| Crystal | Functional | Remark | E_seg relative to the same defect in bulk RuAl (negative = bound) [eV] |
|---|---|---|---|
| diffusion of the pair of substitutional Cu and a vacancy on Ru sites along the Σ7 (321)[-111] symmetric tilt grain boundary in CsCl-type RuAl | DFT-PBEsol | not checked against measurements | -1.47 |